formula; case; functional; remark; result; observed
SiO2 (001) (P41212) covered by NdTe (100) (Fm-3m); -; r²SCAN+rVV10 with HSE06 band edges; "this method failed a lab check: a barrier's change between two metals on one substrate; 4f levels left out"; "electron barrier 1.61 eV; hole barrier 5.95 eV"; -
Cmcm ZrSi2(021) on Cmcm InVO4(001); -; r²SCAN+rVV10 with HSE06 band edges; this method failed a lab check: a barrier's change between two metals on one substrate; "electron barrier 0.89 eV; hole barrier 3.76 eV"; -
film of RhGa on α-Ga2O3 (0001); -; r²SCAN with HSE06 band edges; this method failed its lab check; "electron barrier 0.51 eV; hole barrier 4.11 eV"; -
gallium replacing silicon at the interface of C54 TiSi2(111) on Si(001); 1.12×10¹⁴ cm⁻²; HSE06 hybrid DFT; "an idealized interface; the same calculation in r2SCAN failed its lab check"; "electron barrier 0.50 eV; hole barrier 0.65 eV"; -
film of EuSi2 on InGaAs2 (001); -; r²SCAN with HSE06 band edges; "this method failed a lab check: a barrier's change between two contacts on one III–V crystal; this method failed a lab check: a barrier's change between two nitrides or other such compounds on Si or Ge"; "electron barrier -0.24 eV; hole barrier 0.76 eV"; -
film of TiGe2 on AlP (001); -; r²SCAN with HSE06 band edges; "this method failed a lab check: a barrier's change between two contacts on one III–V crystal; this method failed a lab check: a barrier's change between two nitrides or other such compounds on Si or Ge"; "electron barrier 0.44 eV; hole barrier 1.82 eV"; -
Si (111) (Fd-3m) covered by Sb (0001) (R-3m); -; r²SCAN+rVV10 with HSE06 band edges; this method failed a lab check: a barrier's change between two metals on one substrate; "electron barrier 0.63 eV; hole barrier 0.48 eV"; Sb on Si: Schottky barrier for electrons = 0.3 eV (100 to 200 K, n-type, polycrystalline contact, (111) and (100) faces, C-V), Schottky barrier for holes = 0.6 eV ((111) face, p-type Si, core-level photoemission)
BeF2 (10-10) (P3121) covered by NiGe (011) (Pnma); -; r²SCAN+rVV10 with HSE06 band edges; this method failed a lab check: a barrier's change between two metals on one substrate; "electron barrier 3.23 eV; hole barrier 7.83 eV"; -
film of ScPd2Ga on O-terminated diamond (100); -; r²SCAN with HSE06 band edges; this method failed its lab check; "electron barrier 3.34 eV; hole barrier 1.96 eV"; -
Ba2CaWO6 (110) (I4/m) covered by TiC (100) (Fm-3m); -; r²SCAN+rVV10 with HSE06 band edges; this method failed a lab check: a barrier's change between two metals on one substrate; "electron barrier 1.45 eV; hole barrier 2.80 eV"; -
film of SrSi on Si (100), with Sc segregated at the interface; -; r²SCAN with HSE06 band edges; this method failed its lab check; "electron barrier 0.30 eV; hole barrier 0.82 eV"; -
Mo(110) on MgO(001) (rock salt structure); -; r²SCAN+rVV10 with HSE06 band edges; -; electron barrier 2.90 eV; -
film of V5Si3 on InAlAs2 (001); -; r²SCAN with HSE06 band edges; this method failed its lab check; "electron barrier 0.40 eV; hole barrier 0.96 eV"; -
I4/mmm TiAl3(112) on R3c LiNbO3(11-20); -; r²SCAN+rVV10 with HSE06 band edges; this method failed a lab check: a barrier's change between two metals on one substrate; "electron barrier 0.73 eV; hole barrier 4.30 eV"; -
film of Au (001) on Hf-terminated SrHfO3 (010); -; r²SCAN+rVV10 with HSE06 band edges; -; electron barrier 3.07 eV; -
Gd2Ti2O7 (110) (Fd-3m) covered by ZrTe3 (001) (P21/m); -; r²SCAN+rVV10 with HSE06 band edges; "this method failed a lab check: a barrier's change between two metals on one substrate; 4f levels left out"; "electron barrier 1.15 eV; hole barrier 3.34 eV"; -
P42/n Zr3Ge(110) on Pnma GdScO3(100); -; r²SCAN+rVV10 with HSE06 band edges; "this method failed a lab check: a barrier's change between two metals on one substrate; 4f levels left out"; "electron barrier 1.69 eV; hole barrier 4.59 eV"; -
film of ErSi on Si (100), with P segregated at the interface; -; r²SCAN with HSE06 band edges; "this method failed its lab check; 4f levels left out"; "electron barrier 0.36 eV; hole barrier 0.76 eV"; -
SrZrN2 (10-14) (R-3m) covered by Ni3Se2 (01-12) (R32); -; r²SCAN+rVV10 with HSE06 band edges; this method failed a lab check: a barrier's change between two metals on one substrate; "electron barrier 0.82 eV; hole barrier 0.33 eV"; -
film of a-Ga0.7Zr0.3O1.65 on Si; -; r²SCAN with hybrid band edges; "a learned potential made the glass; this method failed its lab check"; "electron barrier 0.064 eV; hole barrier 4.121 eV"; -
Sc in place of Mo at the interface of MoSi2(110) on Si(001); 1.12×10¹⁴ per cm²; HSE06 hybrid DFT; "another sort of site lies lower; a nearly equal site gives another shift; an idealized interface; the same calculation in r2SCAN failed its lab check"; "electron barrier 0.65 eV; hole barrier 0.50 eV"; -
film of a-Al0.8Tm0.2O1.5 on GaAs; -; r²SCAN with hybrid band edges; "a learned potential made the glass; this method failed its lab check; 4f levels left out"; "electron barrier 2.461 eV; hole barrier 3.223 eV"; -
film of ScSb on 3C-SiC (110); -; r²SCAN with HSE06 band edges; this method failed its lab check; "electron barrier 0.61 eV; hole barrier 1.61 eV"; -
LaCuO2 (11-20) (R-3m) covered by Ti5Te4 (100) (I4/m); -; r²SCAN+rVV10 with HSE06 band edges; this method failed a lab check: a barrier's change between two metals on one substrate; "electron barrier 1.01 eV; hole barrier 2.81 eV"; -
film of YIr2 on diamond (100); -; r²SCAN with HSE06 band edges; this method failed its lab check; "electron barrier 3.98 eV; hole barrier 1.32 eV"; -
film of AuCu3 on F-terminated diamond (110); -; r²SCAN with HSE06 band edges; this method failed its lab check; "electron barrier 1.24 eV; hole barrier 4.05 eV"; -
Sb(0001) on LaPO4(010) (monazite structure); -; r²SCAN+rVV10 with HSE06 band edges; -; electron barrier 3.82 eV; -
film of Ni (111) on PbO (001); -; r²SCAN+rVV10 with HSE06 band edges; -; electron barrier 0.75 eV; Ni on PbO: Schottky barrier for electrons = 0.96 eV (300 K, n-type)
PdAs2 on β-Ga2O3(001); -; r²SCAN with HSE06 band edges; this method failed its lab check; "electron barrier 1.42 eV; hole barrier 2.77 eV"; -
Pm-3n Mo3Ga(100) on P-1 CaGe2O5(100); -; r²SCAN+rVV10 with HSE06 band edges; this method failed a lab check: a barrier's change between two metals on one substrate; "electron barrier 1.20 eV; hole barrier 3.47 eV"; -
film of HfSi2 on Si (100), with Sc segregated at the interface; -; r²SCAN with HSE06 band edges; this method failed its lab check; "electron barrier 0.36 eV; hole barrier 0.76 eV"; -
film of ScP on 4H-SiC (0001); -; r²SCAN with HSE06 band edges; this method failed its lab check; "electron barrier 1.48 eV; hole barrier 1.66 eV"; -